## OH-terminated amorphous HfO₂ (6.7 OH nm⁻²), reaction [C4H9O3P]H* + Hf(NMe2)4 → [C4H9O3P]Hf(NMe2)3* + HNMe2 (Hf(NMe2)4 = tetrakis(dimethylamido)hafnium) at a full inhibitor layer of butylphosphonic acid (bound by BuPO3H2 + OH* → PC4H10O3* + H2O; 3.3 per nm²), less one molecule per cell,, 1.19 nm² supercell
optB88-vdW//r²SCAN+rVV10 results
remark: not checked against measurements; one patch of a glass that a learned potential made
reaction energy (from the separated reactants to the adsorbed products): -2.14 eV
reaction energy (from the separated reactants to the separated products): -1.15 eV

## the reaction CH3CH2CH2C* → CH3CH2CHC* + H* on Al/Ni-terminated NiAl(110)
r²SCAN+rVV10//rev-vdW-DF2 results
remark: not checked against measurements
reaction energy (each species adsorbed separately): 0.01 eV

## clean copper (111) surface, reaction Hf(NEtMe)4 → C12H31HfN4* + H* (by C-H scission; Hf(NEtMe)4 = tetrakis(ethylmethylamido)hafnium), 1.48 nm² supercell
r²SCAN+rVV10 results
remark: not checked against measurements
reaction energy (from the separated reactants to the adsorbed products): -1.64 eV

## dehydrated amorphous SiO₂ with 1.4 free OH groups per nm² and strained, exposed Si atoms, reaction Ge2H6 → GeH2(GeH3)* + H* (opening one of the surface's Si-O bonds), 1.45 nm² supercell
ωB97M-V//r²SCAN+rVV10 results
remark: not checked against measurements; one patch of a glass that a learned potential made; the slab has a lower form
reaction energy (from the separated reactants to the adsorbed products): -1.11 eV

## hydroxylated monoclinic ZrO2(-111), with 4.5 bridging OH per nm², reaction O-H* + InMe3 → O-InMe2* + CH4 (first ligand exchange), 1.33 nm² supercell
RPBE//r²SCAN+rVV10 results
remark: not checked against measurements
reaction energy (from the separated reactants to the separated products): -1.27 eV
reaction energy (from the separated reactants to the adsorbed products, before desorption): -1.17 eV
desorption energy of the gaseous product: -0.10 eV

## surface reaction SiI₂* → SiI* + I* on the Si-terminated PtSi(011) surface (axes b < a < c)
r²SCAN+rVV10//rev-vdW-DF2 results
remark: not checked against measurements
reaction energy (each species adsorbed separately): -0.65 eV

## reaction of adsorbed MoI with adsorbed H to give adsorbed Mo and adsorbed HI on the (321) surface of molybdenum
optB88-vdW//rev-vdW-DF2 results
remark: this method puts whole depositions too far uphill
reaction energy (each species adsorbed separately): 2.57 eV

## the reaction AlH3* + CuCl* → AlH3Cl* + Cu* on Al-terminated θ-CuAl2(001)
r²SCAN+rVV10//rev-vdW-DF2 results
remark: this method puts whole depositions too far uphill; the surface itself rearranges
reaction energy (each species adsorbed separately): -0.35 eV

## the reaction CH2OH* → HCHO* + H* on N/Ti-terminated TiN(100)
rev-vdW-DF2 results
remark: not checked against measurements
reaction energy (each species adsorbed separately): 0.10 eV

## Si(100)-(2×1):H with one H on each dimer atom, etch step (*Si)2(*SiH)SiH + H2O2(g) → (*Si)2(*SiH)Si(OH) + H2O(g) (H2O2 replacing H), 1.18 nm² surface cell
r²SCAN+rVV10 results
remark: not checked against measurements
reaction energy (from the separated reactants to the separated products): -4.23 eV

## clean tungsten (110) surface, reaction Ru(tmm)(CO)3 → C7H5O3Ru* + H* (by C-H scission; Ru(tmm)(CO)3 = tricarbonyl(trimethylenemethane)ruthenium) at a full inhibitor layer of pyridine (bound by pyridine → C5H4N* + ½ H2; 4.7 per nm²), less one molecule per cell,, 1.48 nm² supercell
rev-vdW-DF2//r²SCAN+rVV10 results
remark: not checked against measurements; the inhibitors move aside, over an unknown barrier
reaction energy (from the separated reactants to the adsorbed products): -0.71 eV

## SiCH₂CHCH₂* → CH₂CHCH₂* + Si* on the (111) face of CoSi₂ terminated by Si
r²SCAN+rVV10//rev-vdW-DF2 results
remark: not checked against measurements
reaction energy (each species adsorbed separately): 0.10 eV